{"compound": "cubic NbAlCaSrO6", "space_group": "F-43m", "method": "PBEsol", "remark": "doubtful", "directionally averaged hole effective mass (harmonic mean) [m_0]": 1.133}
{"compound": "KH4WNS4", "space_group": "I-4", "method": "rev-vdW-DF2", "remark": "doubtful", "directionally averaged hole effective mass (harmonic mean) [m_0]": 2.434}
{"compound": "tetragonal NbGaO4", "space_group": "I4_1md", "method": "r2SCAN+rVV10", "directionally averaged hole effective mass (harmonic mean) [m_0]": 1.843}
{"compound": "orthorhombic PbRb2Sb2", "space_group": "Ibam", "method": "LDA", "remark": "doubtful: the gap is so narrow that the bands may be inverted", "directionally averaged hole effective mass (harmonic mean) [m_0]": 0.861}
{"compound": "trigonal Hg3Cd4MgS8", "space_group": "P3m1", "method": "PBEsol", "directionally averaged hole effective mass (harmonic mean) [m_0]": 0.232, "polycrystalline shear modulus in the Voigt-Reuss-Hill approximation [GPa]": 16.64, "Young's modulus E in the Hill approximation [GPa]": 45.72, "elastic constant C11 [GPa]": 84.26, "elastic constant C12 [GPa]": 52.26}
{"compound": "Ag2CdSnSSe3", "space_group": "Cm", "method": "r²SCAN", "remark": "doubtful: the gap is so narrow that the bands may be inverted", "directionally averaged hole effective mass (harmonic mean) [m_0]": 0.145}
{"compound": "triclinic GaPTe2Se2", "space_group": "P1", "method": "r2SCAN+D3(BJ)-ATM", "remark": "doubtful", "directionally averaged hole effective mass (harmonic mean) [m_0]": 0.688}
{"compound": "Cs2KIrBr6", "space_group": "Fm-3m", "method": "MS-PBEl", "directionally averaged hole effective mass (harmonic mean) [m_0]": 3.367}
{"compound": "rhombohedral AlGa4P5", "space_group": "R3m", "method": "optB88-vdW", "directionally averaged hole effective mass (harmonic mean) [m_0]": 0.227}
{"compound": "HgPbS", "space_group": "P3m1", "method": "MS0", "directionally averaged hole effective mass (harmonic mean) [m_0]": 0.654}
{"compound": "tetragonal SnZnCdSe4", "space_group": "I-4", "method": "r2SCAN+D3(BJ)", "directionally averaged hole effective mass (harmonic mean) [m_0]": 0.311}
{"compound": "monoclinic TaRbSI4", "space_group": "C2", "method": "rVV10", "remark": "doubtful", "directionally averaged hole effective mass (harmonic mean) [m_0]": 1.120}
{"compound": "HgZn2S3", "space_group": "P63mc", "method": "r²SCAN", "directionally averaged hole effective mass (harmonic mean) [m_0]": 0.428}
{"compound": "monoclinic GaAlLu2N4", "space_group": "C2/m", "method": "mTASK", "directionally averaged hole effective mass (harmonic mean) [m_0]": 0.472}
{"compound": "orthorhombic CdBeSSe", "space_group": "Pmc2_1", "method": "WC", "directionally averaged hole effective mass (harmonic mean) [m_0]": 0.413}
{"compound": "LuGe2NbO8", "space_group": "I-4", "method": "rMS-RPBEl", "remark": "doubtful", "directionally averaged hole effective mass (harmonic mean) [m_0]": 1.576}